Q: What does PBE give for B32 LiZn?
A: The density of states within about 0.2 eV of the Fermi energy is 0.313 states/eV per atom and the average band velocity magnitude at E_F is 10.05 10⁵ m/s.

Q: What does r2SCAN give for the Au₃AgIn(112̄0) surface (P3m1) (film 6.9 angstroms in thickness) (remark: doubtful)?
A: The density of states within about 0.2 eV of the Fermi energy is 0.382 states/eV per atom.

Task: estimate the LDA result for RuVO₄ (Cmmm).
Answer: density of states within about 0.2 eV of the Fermi energy 0.571 states/eV per atom

Q: What does PW91 give for the hexagonal molybdenum phosphide(112̄0) surface (film 11.2 angstroms in thickness)?
A: The density of states within about 0.2 eV of the Fermi energy is 0.727 states/eV per atom.